First-principles data

compound  case  method  remark  ω_harm [cm⁻¹]
α-cristobalite SiO2(101) with a single-silanol density of 4.9 nm⁻²  band of the O-H stretch of OH bonded to Hf (the highest in wavenumber of 3 such; one mode per cell) at the reacting site after the step O-Hf(NEtMe)(OH)2* + H2O → O-Hf(OH)3* + HNEtMe (earlier: Hf(NEtMe)4 binds at O-H and loses NEtMe as HNEtMe, then H2O replaces the grafted group's NEtMe with OH, releasing HNEtMe (twice)), 1.6 nm² supercell  PBEsol  such values missed their lab check in r2SCAN+rVV10; the product may have lower forms  3825